- B-Nb2O5 (C2/c), Co on Nb's site: hybrid DFT (HSE06) (remark: a further charge may be stable; this method missed its lab check) highest stable charge 5 e, lowest stable charge -3 e
- HfN (hafnium nitride) (Fm-3m, #225), beryllium diffusion via vacancies, Hf-site substitutional–vacancy pair, vacancy also on the Hf site: optB86b-vdW on r²SCAN geometries (remark: the same calculation in r2SCAN missed its lab check) activation energy of diffusion at a fixed vacancy concentration 3.18 eV
- defect complex of N_O and F near the interface of amorphous Al2O3 on amorphous InGaZnO4, at a depth of 0.2 Å in amorphous InGaZnO4 from interface 1: HISS (remark: one site in one model; a metastable level in HSE06; the glass itself may hold the carrier; its depth differs with its charge; the same calculation in HSE06 missed its lab check) transition level above valence band of amorphous InGaZnO4 (+1/0) 2.57 eV, transition level above valence band of amorphous InGaZnO4 (0/-1) 2.70 eV
- conversion of the ring species cyclo[CCHCHCH(O)CHCH]* to cyclo[CCCHCH(O)CHCH]* with release of H* onto Ir(100): rev-vdW-DF2 C-H distance in the transition state (breaking bond) 1.55 Å, magnitude of the transition state's imaginary frequency (rigid slab) 843 cm-1, net Bader charge on the adsorbate in the transition state -0.75 e, zero-point correction to the forward barrier -0.15 eV
- InP (indium phosphide), H(i)-H(i) pair, charge 0, D2d symmetry, atom: one of the defect's two H, with 1 H as neighbours: DFT (r2SCAN) on-site force constant (stiffest axis, with all other atoms held) 32.7 eV/Å², on-site force constant (middle axis, with all other atoms held) 1.55 eV/Å², on-site force constant (softest axis, with all other atoms held) 0.33 eV/Å², harmonic zero-point energy with H less that with D 56 meV
- the reaction SiH3N(CH3)2* → N(CH3)2* + SiH3* on Si-terminated C54-TiSi2(111) precovered with 1.7 C6H6 per nm², 1.82 nm² cell: harmonic transition-state theory on r²SCAN+rVV10//rev-vdW-DF2 (remark: the same calculation in rev-vdW-DF2 missed its lab check on clean surfaces' barriers; the barrier may be too high, as the path starts above the reactants' lowest state; may be too fast, as any rise to the separated fragments isn't counted) log10 of the forward rate constant in s⁻¹ (200 °C) 8.4, log10 of the forward rate constant in s⁻¹ (300 °C) 9.1, log10 of the forward rate constant in s⁻¹ (400 °C) 9.7
- the aqueous half-reaction [Ni(NH3)5(H2O)]³⁺ + e⁻ ⇌ [Ni(NH3)5(H2O)]²⁺: ωB97M-V/SMD//B3LYP-D4 with no outer waters and a literature proton hydration energy (remark: this method missed its lab check; the method's mean absolute error on like measurements is 0.49 V) standard reduction potential vs SHE 1.96 V
- α-quartz silica (P3221, #154), F(i)-Al(Si) pair, ground-state configuration in each charge state: DD-r²SCAN (remark: the supercell may bias an open shell's anisotropy; not checked against measurements) lowest principal value of the elastic dipole (positive if it expands the crystal) (charge -1, Fermi level at the valence band top) 4.3 eV, middle principal value of the elastic dipole (positive if it expands the crystal) (charge -1, Fermi level at the valence band top) 7.9 eV, highest principal value of the elastic dipole (positive if it expands the crystal) (charge -1, Fermi level at the valence band top) 11.5 eV
- 3C-silicon carbide (F-43m, #216), Mg(Si) center, 3C polytype, charge +1, spin 3/2, about Td symmetry, nucleus: Si with 4 C at 1.86 to 1.89 Å, 1.86 Å from the atom with the most spin, mean of 12 alike: DD-PBE0 on HSE06 geometries net spin on the atom (in its Voronoi cell) 0.005 electrons
- a-InGaZnO4 (cooling rate 270 K/ps), O atom (bonded to 3 In and 1 Ga; 2.93 Å from the defect) at an O vacancy with one H 4.0 Å away (charge -1; as H on metal; the missing O was bonded to 2 In and 1 Ga; the metals nearest to the vacant site are Zn at 1.7 Å, In at 2.0 Å, In at 2.5 Å, Zn at 3.0 Å and Ga at 3.5 Å): HSE06 on r²SCAN geometries (remark: such values missed their lab check; a learned potential made the glass; it may ionize in a larger cell; metals trap two of the electrons, and in HSE06 such forms are almost never as stable as charge +1) quadrupole coupling C_Q of ¹⁷O -1.61 MHz
- gaseous BH(PH3), name: hydrido(phosphine)boron: binary-encounter-Bethe (BEB) theory on G0W0 levels//ωB97X-D3(BJ) (remark: not checked against measurements) total electron-impact ionization cross section at 8 eV 0.113 Å², total electron-impact ionization cross section at 10 eV 0.784 Å², total electron-impact ionization cross section at 12 eV 1.37 Å², total electron-impact ionization cross section at 15 eV 2.25 Å², total electron-impact ionization cross section at 20 eV 4.18 Å², total electron-impact ionization cross section at 30 eV 6.59 Å²
- hydrogen-terminated silicon (111) with one hydrogen atom on every surface atom, band of the symmetric Si-C stretch of CH3 bonded to Si (mixed with the bend of SiH bonded to three Si; one mode per cell) at the reacting site after the step Si-H* + SiMe3(NMe2) → Si-SiMe3* + HNMe2, cell area 1.2 nm²: r²SCAN+rVV10 (remark: the product may have lower forms) harmonic wavenumber 630 cm-1
- a-In–Ga–Zn–O with cation ratio In:Ga:Zn = 1:2:1, Ga atom (neighbours O at 1.81, 1.83 and 1.86 Å; H at 1.61 Å; nearest metal Ga at 2.82 Å; 1.61 Å from the defect) at an O vacancy holding two H (charge 0; as two H on metals; the missing O was bonded to 2 Ga and 1 Zn; nearest metals Zn at 1.7 Å, Ga at 1.9 Å, Ga at 2.1 Å, Ga at 3.1 Å and Zn at 3.3 Å): LAK ΔSCF on r²SCAN geometries (remark: not checked against measurements; a learned potential made the glass) core-level Ga 2p binding-energy shift (relative to its element's mean in the defect-free film) -0.15 eV
- Nb (niobium) (Im-3m, #229), free-standing 0.7 nm thick (110) film, 3 atomic layers thick, top surface covered by an ordered nitrogen overlayer at 6.4 atoms nm⁻², T = 300 K, current ∥ [1-1-1]: DFT (r2SCAN) (remark: not checked against measurements) ballistic conductance per width 8.58 G₀/nm, ballistic conductance per cross-sectional area 0.944 ×10¹⁵ S/m², ratio to the bulk's ballistic conductance per area 0.511, ratio to the bulk's conductivity (at the same constant relaxation time) 0.345, ratio to the clean film's ballistic conductance (along the same crystal direction) 0.677
- antiferrodistortive strontium titanate, W(Ti) center, charge +1, spin 1/2, about C1 symmetry, nucleus: Ti with 6 O at 1.88 to 2.02 Å, 3.92 Å from the atom with the most spin: DD-PBE0 on HSE06 geometries (remark: hardly checked against measurements for such a metal; some of the distortion may be the host's own; the orbital term is left out, and may be large) axial ⁴⁷Ti hyperfine coupling b (A∥ = a + 2b) 1.61 MHz
- an O vacancy near the interface of orthorhombic HfO2(100) on amorphous SiO2, 0.6 Å into the amorphous SiO2 from interface 1, total charge +1, reaction: H in the O vacancy → the vacancy + H on a nearby anion: HISS (remark: one path at one site in one model; not checked against measurements) forward barrier 2.52 eV, reverse barrier 0.52 eV, reaction energy (final less initial state) 2.00 eV
- antipolar orthorhombic Pbca HfO2 with an yttrium cation fraction of 12.5% and a compensating oxygen-vacancy concentration of 3.12% of O sites, in-plane lattice fixed to the polar phase's (001) plane at +2% biaxial strain, most stable orientation of this phase, one Hf28Y4O62 special quasirandom structure: r²SCAN+rVV10 (remark: not checked against measurements) shortest edge of the pseudocubic cell 4.981 Å, middle edge of the pseudocubic cell 5.158 Å, longest edge of the pseudocubic cell 5.349 Å
- fluorinated rutile SnO2 (110) facet with 9.3 × 10¹⁴ F atoms/cm², reaction Sn(OCH3)3* + F* + Si(CH3)3(OCH3)(g) → Sn(OCH3)4* + SiF(CH3)3(g) at a top Sn atom (originally bonded to 5 O and 1 F), 1.29 nm² surface cell: rev-vdW-DF2//r²SCAN+rVV10 (remark: not checked against measurements; a state may be metastable; sensitive to the slab's thickness) reaction energy of the ligand's uptake -0.34 eV
- GaN (gallium nitride), V(Ga)-O(N) pair, spin magnetic moments of 1 and 0 μB in charge states -1 and -2, respectively: DD-r²SCAN (remark: such values missed their lab check) emission width at 0 K (electron capture at charge -1) 0.44 eV, emission width at 0 K (hole capture at charge -2) 0.38 eV
- amorphous Ga-Zn oxide (Ga:Zn = 1:2), Zn atom (neighbours O at 1.89, 1.95 and 2.09 Å; H at 1.61 Å; nearest metal Zn at 2.89 Å; 1.61 Å from the defect) at interstitial H (charge -1; as H on metal; nearest metals Zn at 1.6 Å, Zn at 1.6 Å, Ga at 3.0 Å, Zn at 3.5 Å and Zn at 3.6 Å): HSE06 ΔSCF on r²SCAN geometries (remark: not checked against measurements; a learned potential made the glass; usually not the lowest form at this charge; includes a lasting rearrangement of the glass; without the cell's charged background, about 0.2 eV higher per unit of positive charge) core-level Zn 2p binding-energy shift (relative to its element's mean in the defect-free film) -0.06 eV
- lone S ad-atom on Al(100): r²SCAN+rVV10 (remark: not checked against measurements) adsorption energy from the free atom (negative if bound) -4.848 eV
- beta-gallium oxide (C2/m, #12), Co(Ga) center, on Ga bonded to 6 O at 2.00 Å on average, magnetization 1 μB per cell at charge +1 and 0 μB per cell at charge 0: HISS + one-dimensional multiphonon theory with HSE06 coupling (remark: the spin is unsure; the host also self-traps holes; such values missed their lab check badly, and real capture can be far faster) direct multiphonon capture cross-section at 300 K (hole capture at charge 0) 7.9e-17 cm²
- reaction EtCpH* → (EtCp)* + H* on Si-terminated NiSi2(111) precovered with 13.0 Si per nm², 1.15 nm² cell, EtCpH: 1-ethylcyclopentadiene: r²SCAN+rVV10//rev-vdW-DF2 (remark: not checked against measurements; the surface itself rearranges; the layer rearranges into a higher form than its reference, and a lower one may exist) reaction energy (each species adsorbed separately) 0.14 eV
- aqueous oxidation of the Si-H bond of SiH2(CH3)-H (a cluster model of hydrogen-rich SiC or SiCO) by HO2⁻, explicit solvation by 3 extra waters, 1 molar etchant, oxidation in more than one elementary step: PBE0-D3(BJ)/SMD//B3LYP-D4 (remark: this method missed its lab check) Gibbs energy barrier at 25 °C (largest rise from the reactants or any minimum reached first) 74.1 kJ/mol, log10 of the Eyring rate per bond in s⁻¹ (25 °C, 1 mol/L of etchant) -0.2